{"compound": "the aqueous cleavage of the In-O bond of In(OH)2(H2O)-OSn(OH)3 (a cluster model of an oxide of In, Ga, Zn or Sn, such as IGZO or ITO) by F⁻", "system": "3 further explicit waters, etchant at 1 mol/L, a path on which the metal first binds the new group", "method": "ωB97M-V/C-PCM//B3LYP-D4", "remark": "this method missed its lab check; the change with temperature is unreliable; the metal has fewer neighbors than in many solids, so may react far more easily than its film; the metal may hold too few waters; ωB97M-V's barriers on metals are below measured ones; forms with a further bridge, which can be much lower, were left out", "log10 of the Eyring rate per bond in s⁻¹ (80 °C, 1 mol/L of etchant)": 6.9}